Simulation summary

When Ru₂Ni (space group No. 164) is calculated with r2SCAN, the V/N is 12.7 Å³ per atom.